First-principles data

TaCo4Pd (F-43m) was studied in r²SCAN, where its colour CIELAB (L*) equals 79, its colour CIELAB (a*) equals 4, its colour CIELAB (b*) equals -2 and its colour CIELAB (C*) equals 4.

Within r²SCAN, Au7Sn3 (C2/m) is found to have a colour CIELAB (L*) of 89, a colour CIELAB (a*) of -1, a colour CIELAB (b*) of 3 and a colour CIELAB (C*) of 3.